BEEF-vdW gives neutral Va<sub>Mo</sub> in ordered W<sub>2.5</sub>Mo<sub>0.5</sub>Al [P-4m2, tetragonal] (32-atom cell) a density of states within about 0.4 eV of the Fermi level of 0.479 states/eV per atom.